MoLa6O12 (space group R-3) / r2SCAN / percent change of axes for 1 percent of volume (a) 0.33 / percent change of axes for 1 percent of volume (c) 0.35
MnCrSbF6 (space group C2/c) / r2SCAN+U and HSE06 / electronic permittivity 2.61 / ionic permittivity 9.70 / refractive index 1.62 / birefringence 0.087 / reflectance below the gap 0.055 / electronic polarisability 12.2 Å³ per formula unit
AlBiAg2S4 (space group Pmn21), temp. 300 K / r2SCAN / median speed (heat carriers along the worst direction) 0.99 km/s / median lifetime (heat carriers along the worst direction) 13 ps
zinc blende boron phosphide (space group F-43m), p-type conduction / r2SCAN+SOC / Seebeck coefficient at 900 K (doping 1e+18 per cm³) 658 μV/K / Seebeck coefficient at 900 K (doping 1e+19 per cm³) 461 μV/K / Seebeck coefficient at 900 K (doping 1e+20 per cm³) 267 μV/K / Seebeck coefficient at 900 K (doping 1e+21 per cm³) 101 μV/K
Cr4AlMnS8 (space group F-43m), temp. 300 K / r2SCAN / frequency below which heat is carried (50%) 55 cm-1 / frequency below which heat is carried (90%) 161 cm-1
zinc thioaluminate (space group I-4) / r2SCAN / vibrational free energy (50 K) 50 meV/atom / vibrational free energy (100 K) 47 meV/atom / vibrational free energy (200 K) 35 meV/atom / vibrational free energy (298 K) 14 meV/atom / vibrational free energy (600 K) -90 meV/atom / vibrational free energy (1000 K) -286 meV/atom
ZnMg2Se2S (space group Cmc21) / r2SCAN / elastic constant (C44) 20.1 GPa / elastic constant (C55) 19.6 GPa / elastic constant (C66) 20.6 GPa
TaCu2SmSr2O8 (space group P4/mmm) / r2SCAN / nearest neighbours (Ta–O) 1.95 Å / nearest neighbours (Cu–O) 1.96 Å / nearest neighbours (Sm–O) 2.46 Å / nearest neighbours (Sr–O) 2.78 Å